Calculated properties

At the r2SCAN meta-GGA level, Ba$_3$AlSb$_2$O$_9$ (P-3m1, #164) shows a partial DOS of Ba 5d states at E$_F$ per eV and Ba atom of 0.001, a partial DOS of Al 3p states at E$_F$ per eV and Al atom of 0.021, a partial DOS of Sb 5s states at E$_F$ per eV and Sb atom of 0.17, a partial DOS of Sb 5p states at E$_F$ per eV and Sb atom of 0.026 and a partial DOS of O 2p states at E$_F$ per eV and O atom of 0.041.